Calculated properties

W substituting for Ga near the a-Al₂O₃/a-InGaZnO₄ interface, interface 2, depth 0.6 Å into a-InGaZnO₄, 5 oxygen neighbors / HSE (remark: one site in one model; one charge is only metastable; the glass itself may hold the carrier; an unsure charge correction) / +2/+1 trap level above the valence band edge of amorphous InGaZnO₄: 3.30 eV / separation between the amorphous InGaZnO₄ conduction-band edge and the +2/+1 trap level, EC − Et: -0.67 eV / +2/+1 trap level above the valence band edge of amorphous Al₂O₃: 3.17 eV / separation between the amorphous Al₂O₃ conduction-band edge and the +2/+1 trap level, EC − Et: 2.27 eV
gas-phase conversion of WOF₄ to WO(CH₃S)F₃ via protonolysis by CH₃SH with release of HF / CCSD(T)//ωB97X-D3(BJ) (remark: the same calculation in ωB97M-V missed its lab check on transition metals' reaction enthalpies) / enthalpy of reaction at 298 K: 46.8 kJ mol⁻¹
reaction Ir(C2H4)2(acac)(g) + 9/4 CH3OH(g) → Ir(s) + 2 CH2CO(g) + 9/4 CO(g) + 5 CH4(g), acac: acetylacetonate / rev-vdW-DF2 (remark: this method missed its lab check, putting depositions too far uphill) / reaction energy (electronic): 0.76 eV / Gibbs free energy of reaction at 200 °C and 1 bar partial pressure of each gas: -4.08 eV / Gibbs free energy of reaction at 300 °C and 1 bar partial pressure of each gas: -4.96 eV / Gibbs free energy of reaction at 400 °C and 1 bar partial pressure of each gas: -5.82 eV
C dangling bond (three Si back bonds) near the interface of SiO₂ with the polar faces of 4H-SiC, 0.8 Å into the 4H-SiC from interface 2, the C face, (000-1), of 4H-SiC against SiO2, total charge 0, reaction: C-H → bare C + H on a nearby anion / r²SCAN (remark: one path at one site in one model; the same calculation in HSE06 missed its lab check) / forward activation energy: 2.63 eV
3C-SiC (F-43m), interstitial N, charge +1, 2 unpaired electrons, no free-carrier scattering, 1e20 defects/cm³ / HSE06 (partly with r2SCAN force constants) + T-matrix and Boltzmann transport (remark: the same calculation in r2SCAN missed its lab check on dopants that give free carriers; the defect's scattering is probably a little low; leaves out scattering by the defect's spin or reorientation; may not be converged in the phonon mesh; from a small supercell, whose images affect the defect strongly) / lattice thermal conductivity κL at room temperature with the defect modeled as a massless force-constant perturbation: 294 W/m·K
gas-phase oxidative-addition pathway from Mo(CH₂CHCHCH₂)₂ + Si₂H₆ to Mo(CH₂CHCHCH₂)₂(SiH₃)₂ / ωB97X-D3(BJ) (remark: a species has a lower, rearranged form; the bond is only partly broken in the product) / charge on the molybdenum centre in the product by Hirshfeld partitioning: 0.34 e
one S atom on free-standing graphene with a trivacancy / RPBE-D3(0) on r2SCAN+rVV10 geometries (remark: barely checked against measurements) / binding energy at the most stable site (relative to the free atom, positive if bound): 5.44 eV / ΔE vs a pristine-sheet adatom (deepest site): -4.83 eV
Fe_2 cluster on the hydroxylated (1̄11) surface of monoclinic HfO₂ with 2.3 nm⁻² terminal OH and 2.3 nm⁻² bridging OH, most stable cluster geometry obtained, surface reaction not included / HSE06+D3(BJ)//r2SCAN+rVV10 (remark: the same calculation in r2SCAN+rVV10 missed its lab check) / energy gain per atom on clustering of isolated adatoms (positive if clustering is favorable): 0.24 eV / detachment energy of one atom to an isolated adatom: 0.48 eV / E_bind per atom, free-atom reference (positive = stable): 1.86 eV